Simulation summary

transition-state theory on r2SCAN+rVV10 gives the reaction O-H* + HfCp(NMe2)3 → O-Hf(C5H5)(NMe2)2* + HNMe2 (HfCp(NMe2)3 = (cyclopentadienyl)tris(dimethylamido)hafnium) on hydroxylated α-cristobalite SiO$_{2}$(101) (4.9 single silanols/nm²) (1.63 nm² surface unit cell, gas-phase pressure of 10 Pa) (remark: this method missed its lab check on sticking probabilities; a lower path may exist) a Arrhenius activation energy of the reaction from the adsorbed state (250 °C) of 0.06 eV, a log10 of the rate constant of the reaction from the adsorbed state in s⁻¹ (250 °C) of 12.2, a log10 of the reverse rate constant in s⁻¹ (250 °C) of 4.6 and a log10 of the reaction probability per collision (250 °C) of 0.0.
transition-state theory on rev-vdW-DF2//r2SCAN+rVV10 gives the reaction Ru(acac)2(CO)2 → Ru(acac)(CO)2* + acac* (Ru(acac)2(CO)2 = bis(acetylacetonato)dicarbonylruthenium) at a full inhibitor layer of butanethiol (bound by BuSH → C4H9S* + ½ H2; 6.1 per nm²) on clean Cu(111) surface (1.48 nm² surface unit cell, gas-phase pressure of 10 Pa) (remark: not checked against measurements; a surface atom is drawn up, over an unknown barrier; from a constrained structure, not a true saddle; its electronic state is in doubt; with estimated vibrations) a Arrhenius activation energy of the reaction from the adsorbed state (250 °C) of 2.75 eV, a log10 of the rate constant of the reaction from the adsorbed state in s⁻¹ (250 °C) of -13.7 and a log10 of the reaction probability per collision (250 °C) of -30.0.